Calculated properties

Ti2GeSi3 [C2], (100) surface, 8.4 Å film
functional: RPBE
density of states within about 0.2 eV of the Fermi energy: 0.466 states/eV per atom

orthorhombic RuAl2N3 (010) surface [Pmmn], t_film = 6.2 Å
functional: GGA-PBE
work function Φ: 3.91 eV

tetragonal magnesium hydride (100) surface, t_film = 6.8 Å
functional: HSE06@PBE
calculated Eg^dir: 4.604 eV

Li2AuSn [F-43m], (110) surface, 9.1 Å film
functional: PBE+D3
work function Φ: 3.97 eV